Calculated properties

An ultrathin sheet of ordered W0.5Mo0.5O3 (Pm, no. 6) (1 layer) was studied in PBE0@PBE, where its computed electronic band gap equals 3.44 eV.